Simulation summary

At the PET-OMAD-S (machine-learned potential) level, VSn (space group I4/mmm) shows an energy relative to the P6/mmm structure of 19.64 meV/atom.